hybrid DFT (HSE06) run on AlTiAsO₆ in P312 finished: volume per atom = 9.2 Å³/atom